First-principles data

Mo2P7Sr5 in P-1 | r²SCAN+rVV10 | electron mass (at 16° from the normal to the ac plane): 0.85 m_e | electron mass (at 17° from c): 1.1 m_e | electron mass (at 8° from the normal to the bc plane): 2.1 m_e